Simulation summary

Crystal & Space group & Method & Transverse elastic wave velocity in the polycrystal [km s⁻¹] & Debye temperature from elastic constants [K] \\
\hline
ordered Ga$_{0.5}$Al$_{0.5}$As$_{0.75}$P$_{0.25}$ & Fmm2, no. 42 & GFN1-xTB (tight binding) & 2.754 & 324.1 \\